Calculated properties

compound  case  functional  remark  germanium–hydrogen bond length [Å]  length of the Ge-Pt bond to the substrate [Å]  vertical distance above the highest heavy atom of the adsorbate-free surface [Å]
adsorbate-free Pt(111)  Ge atom (in GeH3; bonded to 3 H, and to Pt of the surface) of the adsorbed product of the step GeH4 → GeH3* + H*, coverage = 0.94/nm2  r2SCAN+rVV10  the program warned about the relaxation's electronic state; the product may have lower forms  1.53  2.41  2.5